First-principles data

## SrThNb₂O₈ (space group I4̄)
r2SCAN meta-GGA results
nearest neighbours (Nb–O): 1.87 Å
nearest neighbours (Th–O): 2.42 Å
nearest neighbours (Sr–O): 2.54 Å

## Ba₅Sr₂Au₄ (space group C2/m)
r2SCAN meta-GGA results
nearest neighbours (Sr–Au): 3.20 Å
nearest neighbours (Ba–Au): 3.27 Å

## Sr₃CrTa₂O₉ (space group P3̄m1)
r²SCAN+U results
nearest neighbours (Ta–O): 1.96 Å
nearest neighbours (Cr–O): 1.98 Å
nearest neighbours (Sr–O): 2.77 Å

## CuMnTeSe (space group R3m)
r²SCAN+rVV10 results
nearest neighbours (Cu–Se): 2.39 Å
nearest neighbours (Mn–Se): 2.49 Å
nearest neighbours (Cu–Te): 2.53 Å

## Cs₅Sb₂I₂ (space group Cmce)
r²SCAN+rVV10 results
nearest neighbours (Sb–Sb): 2.79 Å
nearest neighbours (Cs–I): 3.81 Å
nearest neighbours (Cs–Sb): 3.89 Å

## PdZn₂ (space group Cmcm)
r2SCAN meta-GGA results
nearest neighbours (Pd–Zn): 2.63 Å
nearest neighbours (Zn–Zn): 2.63 Å

## KNaPaTe₃ (space group P2₁/m)
r²SCAN+rVV10 results
nearest neighbours (Pa–Te): 2.95 Å
nearest neighbours (Na–Te): 3.16 Å
nearest neighbours (K–Te): 3.39 Å

## SrFeGe (space group P4/nmm)
r2SCAN meta-GGA results
nearest neighbours (Fe–Ge): 2.56 Å
nearest neighbours (Sr–Fe): 3.20 Å

## ScMgGaSn (space group Pmmm)
r2SCAN meta-GGA results
nearest neighbours (Mg–Sn): 3.03 Å
nearest neighbours (Sc–Ga): 3.03 Å

## SrCu₂S₂ (space group Fddd)
r2SCAN meta-GGA results
nearest neighbours (Cu–S): 2.32 Å
nearest neighbours (Sr–S): 2.95 Å

## TlAg2AsS4 (space group I222)
r2SCAN meta-GGA results
nearest neighbours (As–S): 2.19 Å
nearest neighbours (Ag–S): 2.49 Å
nearest neighbours (Tl–S): 3.26 Å

## Au₇GaAl₂ (space group C2/c)
r2SCAN meta-GGA results
nearest neighbours (Au–Al): 2.57 Å
nearest neighbours (Au–Ga): 2.60 Å

## K2HfBr4Cl2 (space group C2/m)
r²SCAN+rVV10 results
nearest neighbours (Hf–Cl): 2.43 Å
nearest neighbours (Hf–Br): 2.61 Å
nearest neighbours (K–Cl): 3.15 Å

## Y₂Ir₂Cu (space group C2/c)
r2SCAN meta-GGA results
nearest neighbours (Ir–Cu): 2.56 Å
nearest neighbours (Y–Ir): 2.86 Å

## Mg₃Ni₂₀B₆ (space group Fm3̄m)
r2SCAN meta-GGA results
nearest neighbours (Ni–B): 2.07 Å
nearest neighbours (Mg–Ni): 2.45 Å

## C₁₀H₁₃N₂O₇Re (space group P1̄)
r²SCAN+rVV10 results
nearest neighbours (H–O): 1.01 Å
nearest neighbours (N–H): 1.02 Å
nearest neighbours (H–C): 1.09 Å
nearest neighbours (C–O): 1.16 Å
nearest neighbours (N–C): 1.48 Å
nearest neighbours (Re–C): 1.90 Å

## Mg3Pd3Ga (space group R-3m)
r2SCAN meta-GGA results
nearest neighbours (Mg–Pd): 2.67 Å
nearest neighbours (Pd–Ga): 2.67 Å

## ordered Ta₁.₅Nb₁.₅B₂ (space group Amm2)
r2SCAN meta-GGA results
nearest neighbours (B–B): 1.86 Å
nearest neighbours (Ta–B): 2.44 Å
nearest neighbours (Nb–B): 2.46 Å

## Co₆OF₁₁ (space group Cm)
r²SCAN+U results
nearest neighbours (Co–O): 1.74 Å
nearest neighbours (Co–F): 1.98 Å

## FeCo (space group Cm)
r2SCAN meta-GGA results
nearest neighbours (Fe–Co): 2.43 Å

## Sr₃Co₂O₆ (space group C2)
r²SCAN+U results
nearest neighbours (Co–O): 1.78 Å
nearest neighbours (Sr–O): 2.36 Å

## C₈H₈N₂Se (space group P2₁/c)
r²SCAN+rVV10 results
nearest neighbours (H–N): 1.03 Å
nearest neighbours (C–H): 1.08 Å
nearest neighbours (C–N): 1.36 Å
nearest neighbours (C–Se): 1.84 Å

## Na₅AmO₄ (space group Immm)
r2SCAN meta-GGA results
nearest neighbours (Na–O): 2.29 Å
nearest neighbours (Am–O): 2.36 Å

## Rb₃Sc₂ThTe₆ (space group C2/m)
r²SCAN+rVV10 results
nearest neighbours (Sc–Te): 2.99 Å
nearest neighbours (Th–Te): 3.13 Å
nearest neighbours (Rb–Te): 3.52 Å

## Sc₄Ru₃Ag (space group R3̄m)
r2SCAN meta-GGA results
nearest neighbours (Sc–Ru): 2.69 Å
nearest neighbours (Sc–Ag): 2.84 Å

## EuIrAgH6 (space group F-43m)
r2SCAN meta-GGA results
nearest neighbours (Ir–H): 1.67 Å
nearest neighbours (Ag–H): 2.55 Å
nearest neighbours (Eu–H): 2.55 Å

## C₃H₅N₂O₄PZn (space group P2₁/c)
r²SCAN+rVV10 results
nearest neighbours (O–H): 0.99 Å
nearest neighbours (N–H): 1.03 Å
nearest neighbours (C–H): 1.08 Å
nearest neighbours (C–N): 1.33 Å
nearest neighbours (P–O): 1.52 Å
nearest neighbours (Zn–O): 1.92 Å

## Ni₉GaAl₂ (space group P4/mmm)
r2SCAN meta-GGA results
nearest neighbours (Ni–Al): 2.49 Å
nearest neighbours (Ni–Ni): 2.49 Å
nearest neighbours (Ni–Ga): 2.50 Å

## Ca₄PtSn₃ (space group Pmm2)
r2SCAN meta-GGA results
nearest neighbours (Pt–Sn): 2.65 Å
nearest neighbours (Sn–Sn): 2.89 Å
nearest neighbours (Ca–Pt): 3.03 Å
nearest neighbours (Ca–Sn): 3.16 Å

## Ba3Fe2RhO9 (space group P-3m1)
r²SCAN+U results
nearest neighbours (Fe–O): 1.93 Å
nearest neighbours (Rh–O): 1.95 Å
nearest neighbours (Ba–O): 2.83 Å

## CH4N2S (space group Pmc21)
r²SCAN+rVV10 results
nearest neighbours (H–N): 1.01 Å
nearest neighbours (C–N): 1.33 Å
nearest neighbours (C–S): 1.71 Å

## Ca₂Ag₃InSn₄ (space group P4̄m2)
r2SCAN meta-GGA results
nearest neighbours (Ag–Sn): 2.66 Å
nearest neighbours (In–Sn): 2.88 Å
nearest neighbours (Ca–Ag): 3.42 Å